First-principles data

At the DFT-PBEsol level, Sc$_{5}$Al$_{3}$N$_{8}$ (Pmmm) shows an orientationally averaged effective hole mass (harmonic average) of 0.279 m_0, a Hill shear modulus of 167.6 GPa, an E$_{Hill}$ of 401.5 GPa, a Poisson's ratio (Voigt–Reuss–Hill average) of 0.198 and a longitudinal sound velocity v$_{l}$ (polycrystalline) of 10.24 km/s.
According to DFT-PBEsol, Si$_{3}$GeN$_{4}$ (Pm) has an orientationally averaged effective hole mass (harmonic average) of 0.412 m_0, a Hill shear modulus of 77.09 GPa, an E$_{Hill}$ of 191.7 GPa, a frequency of the highest optical mode at Γ in the computed cell of 963.4 1/cm, an energy relative to the composition-weighted average of SiN and GeN in their Pnnm forms of 3.594 meV/atom and a Poisson's ratio (Voigt–Reuss–Hill average) of 0.243.
According to DFT-PBEsol, HfTeH$_{2}$ (R3m) (remark: doubtful: the gap is so narrow that the bands may be inverted) has an orientationally averaged effective hole mass (harmonic average) of 0.246 m_0.
At the DFT-r2SCAN level, Cs$_{4}$BeBi$_{2}$ (R$\bar{3}$m) shows an orientationally averaged effective hole mass (harmonic average) of 1.360 m_0.
According to DFT-PBEsol, BaMg$_{2}$Bi$_{2}$O$_{8}$ (R$\bar{3}$) (remark: doubtful) has an orientationally averaged effective hole mass (harmonic average) of 1.119 m_0.
According to DFT-r2SCAN, Li$_{3}$Au$_{3}$HF$_{5}$ (Cm) (remark: doubtful) has an orientationally averaged effective hole mass (harmonic average) of 1.831 m_0.
At the DFT (LDA) level, KHClI (Pm) (remark: doubtful) shows an orientationally averaged effective hole mass (harmonic average) of 1.408 m_0.
According to r2SCAN+D3(BJ), ZnIn2GeO6 (R3) has an orientationally averaged effective hole mass (harmonic average) of 1.876 m_0.